OH/H-terminated Si(100)-(2×1) (one of each per dimer, all OH on the same side of the dimer row), F atom (bonded to Si; one of 2 alike) of intact adsorbed SiF2, at a coverage of 0.85/nm² by HSE06 ΔSCF on r2SCAN+rVV10 geometries (remark: its lab check passed, but had no case like this; the surface is metastable, as it has a lower form; at best metastable, as a reacted form is lower) -> F 1s BE (vs. E_vac of the adsorbate-free surface, one-point calibration to experiment) 689.74 eV
hydroxylated hexagonal La2O3(0001), with 10.0 OH per nm², F atom (bonded to La of the surface; accepting 3 H bonds from O) of reacted XeF2 (split into Xe (with no bond to the surface) and 2 × F (on La)), coverage 0.83 per nm² by r2SCAN ΔSCF on r2SCAN+rVV10 geometries (remark: its lab check passed, but had no case like this; one of several forms of this termination; the surface is metastable, as it has a lower form; other products may be lower; a little less sure, as it converged slowly) -> F 1s BE (vs. E_vac of the adsorbate-free surface, one-point calibration to experiment) 686.56 eV
fluorinated (001) surface of monoclinic HfO2 with a bridging F coverage of 7.6 nm⁻², F atom (bonded to Mo; F-Mo 1.80 Å; one of 2 alike) of intact adsorbed MoF6, at a coverage of 0.95/nm² by HSE06 ΔSCF on r2SCAN+rVV10 geometries (remark: its lab check passed, but had no case like this; one of several forms of this termination; the surface is metastable, as it has a lower form; partly dissociated, with a bond stretched by over 18%; at best metastable, as a reacted form is lower; less sure, as electrons probably drifted into a level that the hole pulls down) -> F 1s BE (vs. E_vac of the adsorbate-free surface, one-point calibration to experiment) 692.07 eV
GaN(10-10), with one F on each top Ga and one H on each top N, surface F atom (bonded to Ga, and to Hf of the adsorbate; 0.2 Å above the adsorbate-free surface's top heavy atom; one of 2 alike) beside reacted Hf(NMe2)4 (turned into C8H25HfN4 (with H from the slab, on F)), coverage 1.01 per nm² by PBEsol ΔSCF on r2SCAN+rVV10 geometries (remark: its lab check passed, but had no case like this; other products may be lower) -> F 1s BE (vs. E_vac of the adsorbate-free surface, one-point calibration to experiment) 691.70 eV
clean anatase TiO2(101) surface, F atom (bonded to C; one of 3 alike) of intact adsorbed CF3COOH, at a coverage of 0.86/nm² by r2SCAN ΔSCF on r2SCAN+rVV10 geometries (remark: its lab check passed, but had no case like this) -> F 1s BE (vs. E_vac of the adsorbate-free surface, one-point calibration to experiment) 693.68 eV
β-Si3N4(0001) with 6.0 F and 6.0 NH per nm², surface F atom (bonded to Si, and to Al of the adsorbate; level with the adsorbate-free surface's top heavy atom) beside intact adsorbed AlEt3, coverage 0.67 per nm² by PBEsol ΔSCF on r2SCAN+rVV10 geometries (remark: its lab check passed, but had no case like this; at best metastable, as a reacted form is lower) -> F 1s BE (vs. E_vac of the adsorbate-free surface, one-point calibration to experiment) 692.37 eV
metal-insulator-metal stack of monoclinic (010) ZrO2 with (001) TiN electrodes and an additional oxygen dose of 5.5 × 10¹⁴ atoms/cm², added F atom (bonded to 1 Ti at 2.05 Å and 1 Zr at 2.21 Å with an angle of 154°; 2.1 Å into the monoclinic ZrO2(010) from the electrode's outer plane) at interstitial F (2.1 Å into the monoclinic ZrO2(010) from the electrode's outer plane) in a stack by r2SCAN ΔSCF (remark: atoms' shifts narrowly missed their lab check; one small model of the interface; includes a wider rearrangement of the stack; the oxide's binding energies are probably too high) -> F 1s CEBE (zero at EF, scale calibrated to one measured line) 684.26 eV
amorphous HfO2 on an amorphous InGaZn4O7 substrate, added F atom (bonded to 3 Hf at 2.17 to 2.37 Å; 1.8 Å into the amorphous HfO2 from the interface) at an O vacancy with added F (charge +1; 1.8 Å into the amorphous HfO2 from the interface) in a stack by r2SCAN ΔSCF on HSE06 geometries (remark: atoms' shifts narrowly missed their lab check; one small model of the interface) -> core-level F 1s binding energy (on a scale that puts the mean O 1s line of the amorphous HfO2 at 531 eV, calibrated to one measured line of each element) 686.94 eV